Simulation summary

r2SCAN+rVV10 gives the band of the Si-O stretch of OH bonded to Hf and Si (mixed with the motion of the slab's own bonds; one mode per cell) at the reacting site after the step O-HfCl3* + N2H4 → O-HfCl2(NHNH2)* + HCl (earlier: HfCl4 binds at O-H and loses Cl as HCl) on OH-terminated α-cristobalite SiO2(101) with 4.9 single Si-OH groups per nm² (1.6 nm² cell) (remark: the product may have lower forms) a mean length of the stretching bonds of 1.670 Å, a Cartesian force constant between the bond's two atoms (along the bond) of 19.5 eV/Å² and a share of the named motion in the band of 64 %. r2SCAN+rVV10 gives the band of the Si-H stretch of SiH3 bonded to Si (one mode per cell) at the reacting site before the step SiH3* → SiH* + H2(g) (at two bonded surface atoms (Si-SiH3 and Si-H)) on otherwise H-passivated (110) surface of Si (1.3 nm² cell) a mean length of the stretching bonds of 1.480 Å and a Cartesian force constant between the bond's two atoms (along the bond) of 17.0 eV/Å².